Ag5Se2Cl (C2/m, No. 12) (+2.4% biaxial (001) strain at constant perpendicular cell length) was studied in vdW-DF-C09, where its mean electron effective mass equals 0.21 electron masses. RbMgCrCl6 (P312, No. 149) (at the lattice parameters of RbMgCrBr6) was studied in DFT-HSE06, where its mean electron effective mass equals 5.36 electron masses. Within mBJ, MoCl6 (P-31m) is found to have a mean electron effective mass of 1.88 electron masses. In2Mg2O5 (P-3m1, No. 164) was studied in r2SCAN+rVV10, where its mean electron effective mass equals 0.28 electron masses. ordered GeSe0.25Te0.75 (Pm, No. 6) ([100] axis strained by +1.6%, remaining dimensions unchanged) was studied in DFT-r2SCAN (remark: doubtful: the cells may differ in a second way, such as a distortion that only some of them made, so their differences needn't come from the stated change), where its mean electron effective mass equals 0.16 electron masses. C4H10 (P21/c, No. 14) (at a pressure of 3 GPa) was studied in HSE06+D3 (remark: doubtful), where its mean electron effective mass equals 1.77 electron masses. Within r2SCAN+rVV10, Sn2SiSSe5 (P3m1, No. 156) is found to have a mean electron effective mass of 0.50 electron masses. Within optB88-vdW, C12H32N2O9 (C2, No. 5) is found to have a mean electron effective mass of 5.39 electron masses. Within DFT-HSE06, AlNF (C2/m, No. 12) is found to have a mean electron effective mass of 0.63 electron masses. Ba3ZrTi2O9 (Pmm2, No. 25) (biaxial ε_∥ = +2%, (010) plane) was studied in DFT (LDA), where its mean electron effective mass equals 0.71 electron masses. RhC6N6H3 (P-31m, No. 162) (biaxial ε_∥ = -2.4%, (0001) plane) was studied in rVV10 (remark: doubtful: the result may have an error that comes from the set-up or the analysis), where its mean electron effective mass equals 2.07 electron masses. Within DFT-PBEsol, CsRbWO4 (I-4, No. 82) is found to have a mean electron effective mass of 0.64 electron masses.